Computed values

compound & space group & method & volume [Å³/atom] \\
\hline
O4 Sn1 Sr2 & P21/m, #11 & MS-B86bl & 18.8 \\